Calculated properties

Crystal & Symmetry & System & Method & Surface energy [J/m2] \\
\hline
FeAsS(001) surface & P2$_1$/c, No. 14 & 10.7 Å film & PET-OMat-S (machine-learned potential) & 1.0 \\